DFT-r2SCAN predicts that Pt substituting for Cu at the unstable stacking fault for 1/2[1-10] slip on (110) in Cu (Fm-3m) (remark: not checked against measurements) has a segregation energy at the site closest to the fault plane (negative = bound) of 0.158 eV and a minimum segregation energy among sites near the fault, negative if attractive of 0.004 eV.
r²SCAN+rVV10 on rescaled rev-vdW-DF2 geometries gives Co-doped Al(111) (one substitutional Co in the topmost layer) (remark: the same calculation in rev-vdW-DF2 missed its lab check on pure metals; a lower magnetic state may have been missed; reference state: a lower magnetic state may have been missed) a segregation energy relative to the equivalent site 4.7 Å below the surface (negative if this site is favored) of 0.28 eV.